DFT results

With DFT-r2SCAN, we obtain for GdAlO<sub>3</sub> perovskite (Pnma) an elastic constant (C11) of 305 GPa, an elastic constant (C12) of 125 GPa, an elastic constant (C13) of 122 GPa, an elastic constant (C22) of 346 GPa, an elastic constant (C23) of 152 GPa and an elastic constant (C33) of 396 GPa. Calculations on RbKEu₂As₂ (#99) with r²SCAN+rVV10 yield a nearest neighbours (Eu–As) of 3.03 Å, a nearest neighbours (K–As) of 3.32 Å and a nearest neighbours (Rb–As) of 3.38 Å. With DFT-r2SCAN, we obtain for Mg<sub>5</sub>Ag<sub>4</sub>In (P4/mmm) a states at the Fermi level of 0.29 per eV per atom. With r²SCAN+U, we obtain for MnP<sub>4</sub>O<sub>12</sub> (P2<sub>1</sub>/c) an electron density of states mass of 2.7 m_e, an effective density of conduction states at 300 K of 1.1e+20 per cm³, a distance to the next conduction band of its spin of 0.24 eV, a distance to the conduction bottom of the other spin of 1.12 eV, a hole mass of 21 m_e and a hole density of states mass of 19 m_e. With DFT-r2SCAN, we obtain for Sc<sub>3</sub>RuGe<sub>3</sub> (C2/m) a nearest neighbours (Ru–Ge) of 2.37 Å, a nearest neighbours (Ge–Ge) of 2.54 Å and a nearest neighbours (Sc–Ge) of 2.78 Å. Calculations on LiBa2OsO6 (Fm-3m) with DFT-r2SCAN yield a highest NQR line (O) of 0.564 MHz. Calculations on MnCo5Ga4 (P4/mmm) with DFT-r2SCAN yield a resistivity times mean free path along worst axis of 40.4 ×10⁻¹⁶ Ω m² and a spin polarisation of current of 3 %. Calculations on Sr<sub>12</sub>Pd<sub>5</sub>In (Immm) with DFT-r2SCAN yield a site moments (In) of 0.10 μB. With DFT-r2SCAN, we obtain for SrIrF<sub>6</sub>·2H<sub>2</sub>O (P2<sub>1</sub>/c) an effective density of valence states at 300 K of 5e+20 per cm³, a distance to the next valence band of its spin of 0.00 eV and a distance to the valence top of the other spin of 0.26 eV. With DFT-r2SCAN, we obtain for Ba<sub>4</sub>PdAu (P4/mmm) a permittivity at 633 nm (ε1) of -4.5 and a permittivity at 633 nm (ε2) of 4.1. With r²SCAN+rVV10, we obtain for Li<sub>2</sub>ThCl<sub>8</sub> (C2/m) an electrons per atom (filled shells, Th 6d) of 2.0, an electrons per atom (filled shells, Th 5f) of 0.6, a band centre from the valence band top (filled shells, Th 5f) of -0.87 eV, an electrons per atom (filled shells, Cl 3p) of 5.3 and a band centre from the valence band top (filled shells, Cl 3p) of -1.36 eV. With DFT-r2SCAN, we obtain for AgAu<sub>5</sub>In<sub>2</sub> (Pbam) a plasma frequency of 7.34 eV, a rms Fermi velocity of 11.4 ×10⁵ m/s, a resistivity times mean free path of 10.7 ×10⁻¹⁶ Ω m², a lowest plasma frequency of 7.28 eV, a highest plasma frequency of 7.43 eV and a resistivity times mean free path along best axis of 10.4 ×10⁻¹⁶ Ω m². Calculations on La<sub>6</sub>CoGa<sub>2</sub> (P-62m) with DFT-r2SCAN yield a mean Bader basin volume (La) of 28.0 Å³, a mean Bader basin volume (Co) of 22.9 Å³ and a mean Bader basin volume (Ga) of 32.7 Å³. Calculations on CaAc<sub>2</sub>IrO<sub>6</sub> (P2<sub>1</sub>/c) with DFT-r2SCAN yield an electrons per atom (filled shells, Ac 6d) of 1.1, a band centre from the valence band top (filled shells, Ac 6d) of -4.09 eV, an electrons per atom (filled shells, Ac 5f) of 0.4, a band centre from the valence band top (filled shells, Ac 5f) of -3.63 eV, an electrons per atom (filled shells, Ir 5d) of 6.6 and a band centre from the valence band top (filled shells, Ir 5d) of -3.50 eV. With DFT-r2SCAN, we obtain for Ca2Pt2Ge (Fdd2) an electrons per atom (filled shells, Pt 5d) of 9.3, a band centre from the Fermi level (filled shells, Pt 5d) of -3.61 eV, an electrons per atom (filled shells, Ge 4s) of 1.6, a band centre from the Fermi level (filled shells, Ge 4s) of -9.22 eV, an electrons per atom (filled shells, Ge 4p) of 3.4 and a band centre from the Fermi level (filled shells, Ge 4p) of -3.51 eV. Calculations on Y<sub>4</sub>Cu<sub>2</sub>S (C2/m) with DFT-r2SCAN yield a mean Bader charge (Y) of 1.36 e, a mean Bader charge (Cu) of -1.82 e and a mean Bader charge (S) of -1.79 e.